Crystal  Case  Theory  Remark  Quadrupole coupling C_Q of ¹⁷O [MHz]
amorphous indium-zinc oxide (2:1 In:Zn)  O atom (bonded to 3 In and 1 Zn; 3.66 Å from the defect) at an O vacancy holding one H (charge +1; as H on metal; the missing O was bonded to 3 In and 1 Zn; nearest metals In at 2.0 Å, Zn at 2.2 Å, In at 2.2 Å, In at 2.7 Å and Zn at 3.3 Å)  HSE06 on r2SCAN geometries  such values missed their lab check; a learned potential made the glass  -1.92
amorphous mixed oxide of indium, gallium and zinc in the atomic proportions 1:4:1  O atom (bonded to 2 Ga and 1 Zn at 1.85 to 1.94 Å), defect-free, quenched sample 8  LAK on r2SCAN geometries  such values missed their lab check; a learned potential made the glass  4.31
amorphous mixed oxide of indium, gallium and zinc in the atomic proportions 3:1:1  O atom (bonded to 3 In and 1 Ga; to 2 In and 1 Ga without the defect; 3.12 Å from the defect) at an O vacancy with one H 2.9 Å away (charge -1; as H on metal; the missing O was bonded to 2 In, 1 Ga and 1 Zn; the metals nearest to the vacant site are Ga at 1.4 Å, In at 2.0 Å, In at 2.2 Å, Zn at 2.4 Å and Ga at 3.2 Å)  LAK on r2SCAN geometries  such values missed their lab check; a learned potential made the glass; the structure isn't a minimum in HSE06; it may ionize in a larger cell; metals trap two of the electrons, and in HSE06 such forms are almost never as stable as charge +1  2.95
amorphous mixed oxide of indium, gallium and zinc in the atomic proportions 3:2:1  O atom (bonded to 2 In and 2 Ga; 2.78 Å from the defect) at an O vacancy holding two H (charge 0; as two H on metals; the missing O was bonded to 2 In and 1 Ga; nearest metals Ga at 2.0 Å, In at 2.0 Å, In at 2.2 Å, Ga at 3.2 Å and Ga at 3.4 Å)  HSE06 on r2SCAN geometries  such values missed their lab check; a learned potential made the glass  -1.41
amorphous gallium-zinc oxide (1:1 Ga:Zn)  O atom (bonded to 2 Ga and 2 Zn at 1.89 to 2.14 Å), defect-free, quenched sample 7  r2SCAN with semicore states  such values missed their lab check; a learned potential made the glass  -3.37